First-principles data

With r2SCAN+rVV10, we obtain for In₂Se₂Te in No. 12 a DOS effective mass m*_DOS (holes) of 1.1 m0, an effective density of states in the valence band at 300 K of 2.9e+19 per cm³ and an energy offset between the first and second valence bands of 0.43 eV.

Calculations on Cs₃I₅Mn in No. 140 with r2SCAN with spin–orbit coupling yield a MAE per unit volume of -0.054 MJ/m³, a MAE of -0.14 meV per magnetic atom and a spin part of the magnetisation of 0.14 T.

Calculations on Ni₆Sn₅Y₃ in No. 71 with r2SCAN yield a number of electrons in occupied 5p states per Sn atom of 3.0 and an occupied Sn 5p band centre relative to EF of -3.22 eV.

Calculations on GaLa₂Ni₄Si₃ in No. 115 with r2SCAN yield a calculated energy band gap of 0.00 eV.

With HSE06, we obtain for AlH₈KN₄ in No. 20 a calculated energy band gap of 4.43 eV.

With r2SCAN, we obtain for BiCdF₆ in No. 163 a convex hull distance ΔE_hull of 73 meV per atom, a cohesive energy of the solid of 3.34 eV/atom, a density ρ of 5.47 g/cc and an energy of formation including the spin-orbit interaction of -2.188 eV/atom.

Calculations on Cl₄LiNa₂Tl in No. 63 with r2SCAN+rVV10 yield a CBM effective mass of 1.20 m0.

Calculations on La₃Pd₈Sr in No. 160 with r2SCAN yield a real part of the dielectric function at 633 nm of 2.2 and an imaginary dielectric function ε2(633 nm) of 20.

With r2SCAN, we obtain for CO₇SiY₂ in No. 2 a mean Bader basin volume V_Bader of Y of 12.2 Å^3, a mean Bader basin volume V_Bader of Si of 2.8 Å^3, a mean Bader basin volume V_Bader of C of 2.7 Å^3 and a mean Bader basin volume V_Bader of O of 13.7 Å^3.

With r2SCAN+U shifted to the HSE06 gap, we obtain for Ba₂FeO₅Tl in No. 36 a RI (long-wavelength limit) of 2.10, an ε∞ of 4.42, a refractive index at 589 nm of 2.20, a Δn (long-wavelength limit) of 0.093, a birefringence Δn at 589 nm of 0.101 and a direct absorption edge (α = 1 μm⁻¹) of 2.94 eV.

Calculations on La2Ir4ZnSn3 in P-4m2 with r2SCAN yield a number of electrons in occupied 3d states per Zn atom of 10, an occupied Zn 3d band centre relative to EF of -7.21 eV, a number of electrons in occupied 5s states per Sn atom of 1.3, an occupied Sn 5s band centre relative to EF of -8.22 eV, a number of electrons in occupied 5p states per Sn atom of 2.7 and an occupied Sn 5p band centre relative to EF of -3.55 eV.

With r2SCAN+rVV10, we obtain for IO₇Sb₅ in No. 190 a mh (∥ ab) of 8.9 m0 and a c-axis hole effective mass of 0.49 m0.

Calculations on AgClHg in No. 31 with r2SCAN+rVV10 yield a me* along a of 0.16 m0, an effective electron mass in the c direction of 0.22 m0 and an electron effective mass along b of 0.53 m0.

Calculations on Au₂CaEuIn₄ in No. 38 with r2SCAN yield a zz component of the Ca electric-field-gradient tensor in its principal axis system of 1.77 ×10²¹ V/m², a η of the EFG at Ca of 0.72, an abs(CQ) for Ca of 1.75 MHz, a maximum calcium nuclear quadrupole resonance (NQR) frequency of 0.353 MHz, a zz component of the Eu electric-field-gradient tensor in its principal axis system of 9.90 ×10²¹ V/m² and a η of the EFG at Eu of 0.66.

With r2SCAN, we obtain for InMg₂Ru in No. 44 a ħω_p of 3.42 eV, an rms electron group velocity at EF of 5.96 ×10⁵ m/s, a figure of merit ρ0λ of 25.4 ×10⁻¹⁶ Ω m², a smallest intraband plasma frequency of 2.17 eV, an ωp,max of 4.63 eV and a product of resistivity and electron mean free path along the most favourable axis of 14.4 ×10⁻¹⁶ Ω m².

Calculations on Ga₃GeNi₄Y₂ in No. 115 with r2SCAN yield a number of electrons in occupied 4d states per Y atom of 2.1, an occupied Y 4d band centre relative to EF of -2.62 eV, a number of electrons in occupied 3d states per Ni atom of 8.9, an occupied Ni 3d band centre relative to EF of -2.03 eV, a number of electrons in occupied 4s states per Ga atom of 1.2 and an occupied Ga 4s band centre relative to EF of -6.87 eV.